Simulation summary

Crystal; Case; Functional; Remark; Adsorption energy of the reactant before it reacts (negative values mean binding) [eV]; Energy of reaction, from isolated reactants to product [eV]
otherwise H-covered diamond(001)-2×1; reaction PH3(g) → PH2* + H* (dissociative adsorption) at the two atoms of one dimer (bare C and bare C), 1.01 nm² surface cell; RPBE//r2SCAN+rVV10; not checked against measurements; 0.09; -2.24